Simulation summary

indium scandium nitride (InScN₂) (Cm), neutral V_Sc center (site 2 of 3), 36 atoms per supercell, pure elements as reference by PET-OMat-S (machine-learned potential) → formation energy 9.90 eV